First-principles data

HSE06 on r²SCAN+rVV10 geometries gives an antiparallel bilayer of CdI2-type PbCl2 on InSe in AbbA CbA stacking (sites lettered from the bottom, anions in capitals, strained to a common lattice) (remark: not checked against measurements) a computed band gap of 2.07 eV.
RPBE predicts that CoAl(110)/3C-SiC(111) CSL heterointerface (Si-terminated SiC) with interstitial O (Γ = 1/0.90 atoms/nm², 8:11 interface supercell, twisted by 12.4°, SiC lattice strained 3.1% and -3.3%) (remark: the same calculation in r2SCAN missed its lab check; an idealized interface, with no sites tried inside the SiC; the host has moments that may be an artifact; the interface was relaxed in a higher electronic state; includes a transfer of charge that parted faces wouldn't have) has a solute-induced change in the work of separation per solute atom in the Rice-Wang model, solute on the SiC side after fracture (negative = embrittling) of -0.78 eV.
r²SCAN predicts that a regular Si-Si bond near the SiO2/Si(001) interface (model 3) (1.6 Å into the Si from interface 1, total charge 0, reaction: Si-Si + H2 → Si-H + H-Si) (remark: one path at one site in one model; the reactants have a lower arrangement; not checked against measurements) has a ΔE‡ (forward) of 1.57 eV and an energy change of the reaction (products minus reactants) of -0.04 eV.
DFT-LDA gives wurtzite GaN co-doped with Li (8.33% of cation sites) and Ta (8.33% of cation sites) (fully relaxed, single Ga40Li4Ta4N48 SQS, single domain) (remark: not checked against measurements) an e33 piezoelectric coefficient of 0.92 C/m², an e31 piezoelectric coefficient of -0.51 C/m², an e15 piezoelectric coefficient of -0.25 C/m² and a thin-film piezoelectric stress constant e31,f (clamped) of -0.82 C/m².
transition-state theory on r²SCAN+rVV10 gives an Ag monomer at a close-packed step on Mo(110) (remark: this method missed its lab check on barriers; the slab's magnetism may be an artefact) a ledge-diffusion hop rate per path along the step bottom at 25 °C of 2.5e+08 s⁻¹, a ledge-diffusion hop rate per path along the step bottom at 100 °C of 1.4e+09 s⁻¹, a ledge-diffusion hop rate per path along the step bottom at 250 °C of 9.6e+09 s⁻¹ and a ledge-diffusion hop rate per path along the step bottom at 400 °C of 2.8e+10 s⁻¹.
r²SCAN + a Boltzmann size-effect model predicts that CsCl-type nickel monoaluminide ((110) surface orientation, in-plane transport direction orthogonal to [001], no grain boundaries, purely diffuse surface scattering) (remark: not checked against measurements; its bulk resistivity comes from a calculation that missed its lab check) has a 295 K resistivity of a square nanowire, 5 nm × 5 nm cross-section of 22.2 μΩ-cm, a 295 K resistivity of a square nanowire, 10 nm × 10 nm cross-section of 13.9 μΩ-cm and a 295 K resistivity of a square nanowire, 20 nm × 20 nm cross-section of 9.64 μΩ-cm.
rev-vdW-DF2 predicts that NH2NH on Ru(10-15) has a shortest N–Ru bond length between adsorbate and surface of 2.12 Å, a N–H bond length in the adsorbate of 1.03 Å and an intramolecular N–N bond length of the adsorbed species of 1.45 Å.
PBEsol ΔSCF on r²SCAN geometries gives the Al-Zn pair (Al_Si–Zn_Si) in silicon (charge -1, atom: Si with 1 Zn at 2.32 Å and 3 Si at 2.33 to 2.37 Å, 2.3 Å from the defect) (remark: such values missed their lab check; one k-point can split like atoms by about 0.3 eV; the frozen core may make Si's shifts 10 to 20% too large) an E_B(Si 2p) − E_B(Si 2p, perfect crystal) of -0.78 eV.
HSE predicts that N on the Al site (N_Al) in aluminum nitride (overall spin moment 1 μB when the defect charge is -1, 2 μB when it is -2) (remark: from an extrapolated curve; such values missed their lab check) has an energy released on relaxing charge state -2 from the equilibrium geometry of charge state -1 to its own of 3.98 eV.
LAK on r²SCAN geometries predicts that an H atom (neighbours In at 1.78 Å (which has 4 O), Ga at 1.88 Å (4 O); nearest O at 2.27 and 2.56 Å) at interstitial H (charge -1; as H on metal; nearest metals In at 1.8 Å, Ga at 1.9 Å, Ga at 2.5 Å, Ga at 2.8 Å and In at 3.8 Å) in InGaZnO4 quenched into the amorphous state at 3 K ps⁻¹ (remark: such values missed their lab check, which had only other elements; a learned potential made the glass; usually not the lowest form at this charge; includes a lasting rearrangement of the glass) has a C_Q (e²qQ/h) of ²H of 0.061 MHz and an asymmetry parameter of the nuclear quadrupole interaction of 0.30.
LAK on r²SCAN geometries gives an O atom (bonded to 2 In and 1 Zn; 3.95 Å from the defect) at an O vacancy holding one H (charge +1; as H on metal; the missing O was bonded to 1 In, 1 Ga and 2 Zn; nearest metals Ga at 1.7 Å, Zn at 2.1 Å, In at 2.5 Å, Zn at 2.8 Å and Zn at 3.5 Å) in amorphous In-Ga-Zn-O (In:Ga:Zn = 4:2:3) (remark: such values missed their lab check; a learned potential made the glass) a C_Q (e²qQ/h) of ¹⁷O of 4.91 MHz.
scalar-relativistic r²SCAN predicts that a single gas-phase pair of neutral O and P atoms (lowest state identified, negative values mean the phosphorus end is negative) has a permanent dipole moment (PDM) at R = 0.35 Å of -4.09 D, a permanent dipole moment (PDM) at R = 0.4 Å of -4.11 D, a permanent dipole moment (PDM) at R = 0.45 Å of -4.08 D, a permanent dipole moment (PDM) at R = 0.5 Å of -4.06 D, a permanent dipole moment (PDM) at R = 0.6 Å of -4.02 D and a permanent dipole moment (PDM) at R = 0.7 Å of -2.58 D.
r²SCAN-D4//ωB97X-D3(BJ) gives the gas-phase diatomic SbH dissociating to Sb + H (remark: not checked against measurements) a bond dissociation energy D_0 of 2.53 eV.
ωB97X-D3(BJ) predicts that gaseous NiI2⁻ (doublet, anion of: nickel diiodide) has a Ni–I interatomic distance (central atom to ligand) of 2.445 Å and an angle I-Ni-I of 180 °.
CCSD(T)//ωB97X-D3(BJ) predicts that the CF2BrCFBr + F⁺ + 2e⁻ channel in the electron ionization of gas-phase CF2BrCF2Br (parent molecule: 1,2-dibromotetrafluoroethane) has a 0 K thermochemical limit for the reaction of 22.21 eV.
PBEsol on rescaled r²SCAN geometries predicts that the W-H pair (W on Cu's site and interstitial H) in Cu in Fm-3m (108-site supercell, 4.04 Å apart, sharing 1 host neighbour, H beside 6 Cu) (remark: not checked against measurements) has a pair binding energy (positive when binding is favorable) of 0.043 eV.
HISS predicts that N on O's site in monoclinic HfO2 in P21/c (on the O site with 3 Hf neighbours at a mean 2.08 Å, net spin 0 μB at charge +3 and 1 μB at charge +2, in a metastable form at charge +2) (remark: one charge is never the lowest (negative U); a lower electronic state was found; the host also self-traps holes; such values missed their lab check) has a vertical photoionization energy for hole emission from charge state +3 of 6.25 eV.
GGA-PBEsol gives layered hexagonal AlN (layers constrained to be planar) with 8.33% of all cations replaced by In, exclusively in alternate basal planes (fully relaxed Al44In4N48 supercell) (remark: the same calculation in HSE06 missed its lab check) a computed band gap (counting any defect levels) of 2.67 eV.
optB88-vdW//rev-vdW-DF2 predicts that the reaction Mo((CH3)3CN)2(N(CH3)2)* → Mo((CH3)3CN)(N(CH3)2)* + (CH3)3CN* on Si-terminated hexagonal MoSi2(10-11) (remark: the same calculation in rev-vdW-DF2 missed its lab check) has an activation barrier relative to the adsorbed reactant of 0.74 eV.
CCSD(T)//ωB97X-D3(BJ) gives the gas-phase conversion of NbCl5 to Nb(SiH3)Cl4 via silylation by SiH4 with release of HCl (remark: not checked against measurements) a 298 K reaction enthalpy of 89.3 kJ mol⁻¹.
HSE06 (relaxed in HSE06) predicts that substitutional N at the O site in a-InGaZnO with In:Ga:Zn = 1:4:1 (site-averaged value) (remark: a learned potential made the glass; not checked against measurements, and a related check on crystals missed) has a correlation energy U including structural relaxation of 0.00 eV.
ωB97X-D3(BJ) gives the TS of the protolysis TaCl5(g) + (CH3)3CNH2(g) → Ta((CH3)3CNH)Cl4(g) + HCl(g) (on the singlet surface) a r(H–Cl) for the bond being formed of 1.37 Å and a H–Cl Mayer bond order (forming bond) of 0.76.
PBE0-D3(BJ) on r²SCAN+rVV10 geometries gives the reaction Si-O + NH3 → Si-NH2 + H-O of one molecule with one Si-O bond in OSG (SiCOH) with a Si-CH2-Si to Si-O-Si ratio of 1:3 (Si32C16O48H32 cell) (for one representative 1.62 Å Si–O bond, attacked Si coordinated by 4 O, leaving O by 2 Si, Si–O–Si angle 144°) (remark: barely checked against measurements; the glass is a bond-switching model; probably about 0.2 eV too low, to judge by coupled cluster on molecules) an energy of the activated complex relative to the free gas and the bare glass of 1.94 eV and an activation energy relative to the molecule's lowest-energy state next to the bond of 2.05 eV.
G0W0 from r²SCAN + r²SCAN+rVV10 relaxation energies gives Ir on the Ge site (Ir_Ge) in rhombohedral germanium telluride (remark: spin-orbit coupling matters here, and is left out; less sure for a partly filled d or f shell; not converged with the cell's size; not checked against measurements) an ε(3-/+) − E_v of 0.36 eV.